First-principles data

| formula | symmetry | case | method | remark | result |
|---|---|---|---|---|---|
| monoclinic HfO2 | - | complex of a titanium-on-hafnium substitution and a lithium interstitial defect, net spin 1 μB at charge 0 and 2 μB at charge -1 | HISS | the host also self-traps holes; such values missed their lab check | photon energy of vertical emission on hole capture at charge -1, if radiative 4.40 eV; vertical absorption energy for exciting a valence band electron to the defect at charge 0 6.48 eV |
| beta-Si3N4 | - | complex of a phosphorus-on-silicon substitution and a phosphorus-on-silicon substitution, net spin 1 μB at charge +1 and 0 μB at charge 0, in a metastable form at charge +1 | r²SCAN | it has rearranged away from the named sites; one charge is never the lowest (negative U); such energies were too low in their lab check | vertical emission energy for recombination of a conduction band electron with the defect in charge state +1 2.36 eV; vertical absorption energy for exciting a valence band electron to the defect at charge +1 2.63 eV |
| ordered Hf0.5Zr0.5O2 | Pc | complex of a silicon-on-hafnium substitution and a vacancy on the oxygen sublattice, on the O site with 2 Hf + 2 Zr neighbours at a mean 2.19 Å, net spin 1 μB at charge +1 and 0 μB at charge 0, in a metastable form at charge 0 | HISS | one charge is never the lowest (negative U); such values missed their lab check | vertical emission energy for recombination of a conduction band electron with the defect in charge state +1 0.69 eV; vertical optical ionization energy, electron to the conduction band, initial charge state 0 2.59 eV |
| beta-Ga2O3 | - | complex of a sulfur-on-oxygen substitution and a hydrogen interstitial defect, on the O site with 3 Ga neighbours at a mean 1.91 Å, net spin 1 μB at charge +2 and 0 μB at charge +1 | HISS | one charge is never the lowest (negative U); the pair isn't bound at some charges; such values missed their lab check | vertical emission energy for recombination of a conduction band electron with the defect in charge state +2 2.91 eV; vertical optical ionization energy, electron to the conduction band, initial charge state +1 5.16 eV |
| bixbyite In2O3 | - | gold-on-indium substitution, on the In site with 6 O neighbours at a mean 2.18 Å, net spin 1 μB at charge +1 and 0 μB at charge 0, in a metastable form at charge 0 | HISS | one charge is never the lowest (negative U); the host also self-traps holes; such values missed their lab check | photon energy of vertical emission on hole capture at charge 0, if radiative 0.64 eV; vertical absorption energy for exciting a valence band electron to the defect at charge +1 3.26 eV |
| diamond cubic Si | Fd-3m | complex of a gallium substitutional and a nickel interstitial defect, net spin 1 μB at charge 0 and 0 μB at charge -1 | r²SCAN | such energies were too low in their lab check | vertical emission energy for recombination of a conduction band electron with the defect in charge state 0 0.32 eV; vertical optical ionization energy, electron to the conduction band, initial charge state -1 0.48 eV; photon energy of vertical emission on hole capture at charge -1, if radiative 0.29 eV; vertical absorption energy for exciting a valence band electron to the defect at charge 0 0.45 eV |